Simulation summary

Crystal; Case; Method; Separation between the copper atom and each of its 3 nearest oxygen atoms [Å]; Cu–O distance (4th to 6th nearest O atoms) [Å]; Nearest-neighbor Cu–In distance [Å]; Cu–In distance (2nd to 4th nearest In atoms) [Å]
cubic In₂O₃; Cu interstitial defect, defect charge of +1; r²SCAN; 2.18; 2.43; 2.47; 2.59